{"formula": "Ni3CoSi4", "sg": "#6", "xc": "DFT (r2SCAN)", "total magnetic moment per atom [μB/atom]": 0.00}
{"formula": "Nb7TaTi2Te16", "sg": "#187", "xc": "r2SCAN+rVV10", "remark": "the magnetic order is undecided", "maximum magnetic moment on an individual atom [μB]": 0.85, "magnetisation μ0M [T]": 0.00, "spin polarization ratio at the Fermi energy (absolute value) [%]": 0.00, "lowest energy among non-FM spin configurations, referenced to FM [meV per magnetic atom]": -1}
{"formula": "Mg2BeO3", "sg": "Cmc21", "xc": "DFT (r2SCAN)", "ΔEf [eV atom⁻¹]": -2.87}
{"formula": "Nd2Pd3Sb4", "sg": "Pcca", "xc": "r2SCAN+rVV10", "average volume per atom [Å3/atom]": 22.9}